{"formula": "organosilicate glass (SiCOH) with two methyl groups to three Si (modelled as Si27C18O45H54)", "case": "reaction Si-CH3 + H2O → Si-OH + CH4 of one molecule with one Si-CH3 bond, lowest found in a search over such bonds", "xc": "r2SCAN on r2SCAN+rVV10 geometries", "remark": "barely checked against measurements; the glass is a bond-switching model; probably about 0.2 eV too low, to judge by coupled cluster on molecules", "transition-state energy (relative to the free gas and the empty glass) [eV]": 1.73}
{"formula": "amorphous Al2O3 surface with an OH density of 7.2 nm⁻²", "case": "reaction O-H* + Mo(MeCp)(CO)2(NO) → O-Mo(CO)2(NO)* + MeCpH (Mo(MeCp)(CO)2(NO) = dicarbonyl(methylcyclopentadienyl)(nitrosyl)molybdenum) at a full inhibitor layer of acetic acid (bound by AcOH + OH* → C2H3O2* + H2O; 5.4 per nm²), 1.11 nm² of surface per supercell", "xc": "ωB97M-V//r2SCAN+rVV10", "remark": "not checked against measurements; one patch of a glass that a learned potential made; the reference layer relaxed to a lower form; the slab has a lower form", "transition-state energy (relative to the separated reactants) [eV]": 2.73, "activation barrier (from the adsorbed state) [eV]": 3.50, "shift of the transition-state energy by the inhibitor (inhibited less uninhibited surface, each at its best site) [eV]": 2.12, "reaction energy (from the separated reactants to the adsorbed products) [eV]": 2.03, "reaction energy (from the separated reactants to the separated products) [eV]": 2.45}
{"formula": "amorphous Si3N4 surface with 4.3 NH2 nm⁻² and 4.3 NH nm⁻²", "case": "reaction [C4H7O2]* + Mo(CO)6 → [C4H7O2]Mo(CO)5* + CO at a full inhibitor layer of butanoic acid (bound by nPrCOOH + NH2* → C4H7O2* + NH3; 4.3 per nm²), 1.16 nm² of surface per supercell", "xc": "optB88-vdW//r2SCAN+rVV10", "remark": "not checked against measurements; its edge-sharing tetrahedra may be unusually reactive; one patch of a glass that a learned potential made; the slab has a lower form", "transition-state energy (relative to the separated reactants) [eV]": 0.64, "activation barrier (from the adsorbed state) [eV]": 1.30, "reaction energy (from the separated reactants to the adsorbed products) [eV]": 0.18, "reaction energy (from the separated reactants to the separated products) [eV]": 0.20}
{"formula": "hydroxylated monoclinic ZrO2(-111), with 4.5 bridging OH per nm²", "case": "reaction O-H* + Mo(C6H6)2 → O-Mo(C6H6)(C6H6·H)*, 1.33 nm² cell", "xc": "HSE06-D3(BJ)//r2SCAN+rVV10", "remark": "r2SCAN+rVV10 missed its lab check on barriers; a lower path may exist; a structure isn't fully relaxed; from a constrained structure, not a true saddle", "transition-state energy (relative to the separated reactants) [eV]": 1.83}